{"compound": "AlGa3N2AsSb", "space_group": "Pmm2", "method": "DFT (r2SCAN)", "avg. distance from Ga to its 2 NNs [Å]": 2.062}
{"compound": "Y3LuGaB3", "space_group": "Cm", "method": "DFT (r2SCAN)", "remark": "doubtful: two programs disagree under PBEsol", "avg. distance from Ga to its 2 NNs [Å]": 2.246}